formula	system	theory	remark	thermochemical threshold at 0 K [eV]
gas-phase electron-impact dissociative ionization ReO2Cl2 + e⁻ → O⁺ + ReOCl2 + 2e⁻	-	ωB97M-V//ωB97X-D3(BJ)	not checked against measurements	19.21
gas-phase dissociative electron attachment e⁻ + tmeda → (CH3)2NCH2CH2 + NMe2⁻	parent molecule: tetramethylethylenediamine	r2SCAN-D4//ωB97X-D3(BJ)	not checked against measurements	2.45
gas-phase dissociative electron attachment e⁻ + AlCl2(NHMe) → AlCl2⁻ + NHMe	-	ωB97M-V//ωB97X-D3(BJ)	not checked against measurements	1.89
dissociative electron capture by AgBr to give Ag + Br⁻ in the gas phase	-	r2SCAN-D4//ωB97X-D3(BJ)	not checked against measurements	-0.49
the gas-phase dissociative ionization e⁻ + TiH → Ti + H⁺ + 2 e⁻	-	r2SCAN-D4//ωB97X-D3(BJ)	not checked against measurements; a ground state's spin is unsure	16.59
gas-phase electron-impact dissociative ionization CH2FI + e⁻ → F⁺ + CH2I + 2e⁻	-	r2SCAN-D4//ωB97X-D3(BJ)	-	21.99
gas-phase dissociative electron attachment e⁻ + AlMe2Cl → AlMeCl + CH3⁻	-	CCSD(T)//ωB97X-D3(BJ)	not checked against measurements	3.49
gas-phase dissociative ionization e⁻ + EtOH → OEt + H⁺ + 2 e⁻	parent molecule: ethanol	PBE0-D3(BJ)//ωB97X-D3(BJ)	a structure keeps a stray imaginary mode	17.80
the gas-phase ion-pair formation e⁻ + SiH2ClBr → SiHClBr⁺ + H⁻ + e⁻	-	B2GP-PLYP-D3(BJ)//ωB97X-D3(BJ)	not checked against measurements	10.91
the gas-phase dissociative electron attachment e⁻ + BHMeCl → BHCl⁻ + CH3	-	CCSD(T)//ωB97X-D3(BJ)	not checked against measurements	3.75
e + P(SiH3) → SiH3+ + P- + e (ion-pair production, gas phase)	-	PBE0-D3(BJ)//ωB97X-D3(BJ)	not checked against measurements	10.15
gas-phase dissociative ionization e⁻ + GaCl2(SMe) → GaCl2 + SMe⁺ + 2 e⁻	-	r2SCAN-D4//ωB97X-D3(BJ)	not checked against measurements	12.24
gas-phase dissociative ionization e⁻ + Zr(OtBu)2 → Zr(OtBu) + OtBu⁺ (rearranged) + 2 e⁻	-	r2SCAN-D4//ωB97X-D3(BJ)	not checked against measurements	10.93
formation of the LaHCl⁺/Cl⁻ ion pair in electron collisions with free LaHCl2 molecules	-	ωB97M-V//ωB97X-D3(BJ)	not checked against measurements	7.54
reaction AlCl2(OH)(g) + e⁻ → AlCl2⁻(g) + OH(g)	-	r2SCAN-D4//ωB97X-D3(BJ)	not checked against measurements	3.13
gas-phase dissociative electron attachment e⁻ + α-terpinene → C10H15⁻ (SMILES C[C](C)C1=CC=C(C)CC1) + H	parent molecule: 1-isopropyl-4-methyl-1,3-cyclohexadiene	PBE0-D3(BJ)//ωB97X-D3(BJ)	not checked against measurements	2.56